Within optB86b-vdW, a van der Waals stack of two oppositely oriented SnS2 monolayers in the AbC AcB arrangement (under 4 GPa of vertical compressive stress, atomic planes lettered upward, capitals mark anions) (remark: not checked against measurements; sensitive to the choice of valence shells) is found to have an interlayer spacing between the facing atomic planes of 2.511 Å.
Within rev-vdW-DF2, a van der Waals stack of two oppositely oriented HfSe2 monolayers in the AbC AcB arrangement (under 2 GPa of vertical compressive stress, atomic planes lettered upward, capitals mark anions) (remark: not checked against measurements; sensitive to the choice of valence shells) is found to have an interlayer spacing between the facing atomic planes of 2.886 Å.
Within rev-vdW-DF2, untwisted double-layer MoSe2 with staggered AbA BcB stacking order (under 0.5 GPa of vertical compressive stress, atomic planes lettered upward, capitals mark anions) (remark: not checked against measurements; sensitive to the choice of valence shells) is found to have an interlayer spacing between the facing atomic planes of 3.089 Å.
Within rev-vdW-DF2, Janus WSSe (Se-W-S from bottom to top) on monolayer WSe2 with AbA BaB stacking (anion positions in capital letters, lowest plane first, strained to remove the lattice mismatch) (remark: not checked against measurements; sensitive to the choice of valence shells) is found to have an interlayer spacing between the facing atomic planes of 3.188 Å.